Task: estimate the r2SCAN+rVV10 result for ZrO2 in space group Pca2₁ (No. 29) ((001)-oriented film, 0% biaxial strain).
Answer: Born effective charge Z* of Zr (average) 5.38 e and Born effective charge Z* of O (average) -2.69 e